[DFT-PBEsol] YBiO4(010) surface (space group No. 15), 11.0 Å film: E_vac − E_VBM = 7.05 eV
[r2SCAN+SOC] Ti5Ta3N4 (space group No. 99), Nb replacing Ti (NbTi) (site 1 of 5), 1 in 20 (remark: doubtful: it includes the strain energy of another functional's geometry): substitution energy = 0.29 eV
[DFT-r2SCAN] Sc8CAs3S3 (space group No. 166), Ge replacing As (GeAs), 1 in 6: substitution energy = 1.48 eV
[DFT-PBEsol] BaCa3Pd (space group No. 221), neutral B in an interstitial position (B(i)), 40-atom cell: mean density of states in a window of roughly ±0.4 eV centred on EF = 0.882 states/eV per atom
[DFT-r2SCAN] Ba2IrO4 (space group No. 139), Al replacing Ir (AlIr), 1 in 5: lattice parameter a = 3.996 angstrom, cell length c = 13.31 angstrom, mean distance between the dopant and its 6 nearest neighbours = 1.972 angstrom, lattice volume change on a per-atom basis = -0.988 %
[MACE-MPA-0 (machine-learned potential)] Sc4C2SSe (space group P-6m2): second-order elastic constant C44 = 82.75 GPa, ν_VRH = 0.223, polycrystalline longitudinal elastic wave velocity vl = 7.673 km/s, polycrystalline shear wave velocity = 4.584 km/s, elastic-constant Debye temperature TD = 601.3 K
[HSE12] HfSTe (space group P2/m), sheet, 1 layer: calculated Eg = 0.18 eV
[HISS] Al5P3Sb2 (space group Imm2), (100) surface, 8.1 Å film: calculated Eg = 2.05 eV
[PET-OMAD-S+D3(BJ) (machine-learned potential)] Al2Ga6TeS5Se2 (space group No. 8): formation enthalpy = -0.62 eV atom⁻¹
[DFT-PBEsol] NbW2CN2 (space group No. 38), O replacing N (ON) (next to 2 Nb and 4 W), 25% O: mean density of states in a window of roughly ±0.4 eV centred on EF = 0.398 states/eV per atom
[DFT-r2SCAN] Ba3SrCa2Pd3Ag3 (space group No. 5): density ρ = 5.673 g/cc, mean nearest-neighbour distance = 3.018 angstrom, lattice parameter a = 10.35 angstrom, b-axis lattice constant = 11.67 angstrom, cell length c = 6.403 angstrom, β (conventional cell) = 112.3 degrees
[DFT-HSE06] TiWO5(010) surface (space group No. 8), 9.4 Å film: mean nearest-neighbour distance = 1.763 angstrom, vertical distance between the film's topmost and bottommost nuclei = 8.297 angstrom, minimum atomic pair distance r_min = 1.655 angstrom
[PET-OMat-S (machine-learned potential)] Ta2CrS5Se (space group Cm), Bi substituting for Se, 1 in 4 (remark: doubtful: it includes the strain energy of another functional's geometry): substitution energy = 1.72 eV
[SG4] PbHg3Te4 (space group No. 215), In replacing Pb (InPb), 1 in 4 (remark: doubtful): substitution energy = -0.54 eV
[r2SCAN+rVV10] PdTa2Te6 (space group C2/m): average interlayer spacing = 6.744 angstrom
[mBEEF] Y2CuGa(110) surface (space group No. 225), 4.9 Å film: mean density of states in a window of roughly ±0.2 eV centred on EF = 0.894 states/eV per atom
[DFT-PBEsol] KGeTaS5 (space group No. 2), Zr replacing Ta (ZrTa), 1 in 6: calculated largest Eg near the Fermi energy = 0.762 eV, calculated E_gap (HOMO-LUMO) = 0.000 eV
[rVV10] orthorhombic MoO3, Li replacing Mo (LiMo), 12.5% Li: cell spin magnetic moment = 1 μ_B, largest on-site spin moment = 0.388 μ_B
[MS-B86bl] ZnFePO5 (space group P-1), neutral Fe vacancy (site 1 of 2), 32-atom cell: cell spin magnetic moment = 6 μ_B, largest on-site spin moment = 3.104 μ_B
[vdW-DF2] LaIrGe2Si(100) surface (space group No. 107), 8.8 Å film: workfunction = 4.09 eV
[MS0] Pd2CuAl (space group I4/mmm), (100) surface, 6.0 Å film (remark: doubtful): mean density of states in a window of roughly ±0.2 eV centred on EF = 0.279 states/eV per atom
[HSE03] Zr2RuPt3Si4 (space group P-4m2), Nb substituting for Zr, 1 in 8: mean density of states in a window of roughly ±0.4 eV centred on EF = 0.248 states/eV per atom
[DFT-r2SCAN] Sn3Ge5Si4 (space group No. 6): lattice parameter a = 7.119 angstrom, b-axis lattice constant = 4.105 angstrom, cell length c = 10.10 angstrom, β (conventional cell) = 90.07 degrees
[DFT (LDA)] Ti2InN MAX phase(11-20) surface, 7.6 Å film: workfunction = 3.43 eV